Simulation summary

Formula; Case; Functional; Remark; log10(r_net / s⁻¹) per site at 250 °C, competing reactions neglected; log10(r_net / s⁻¹) per site at 400 °C, competing reactions neglected; log10(r_net / s⁻¹) per site at 550 °C, competing reactions neglected
amorphous Al₂O₃ with 7.2 OH/nm²; "reaction [C6H4N3]* + MoO2Cl2 → Cl* + [C6H4N3]MoO2Cl at a full inhibitor layer of benzotriazole (bound by benzotriazole + OH* → C6H4N3* + H2O; 3.6 per nm²), 1.11 nm² cell, gas at 10 Pa"; transition-state theory on r2SCAN+rVV10; "not checked against measurements; from a constrained structure, not a true saddle; one patch of a glass that a learned potential made; the slab has a lower form; the top may be a constrained point on the way into the layer; with estimated vibrations"; -16.5; -13.1; -10.9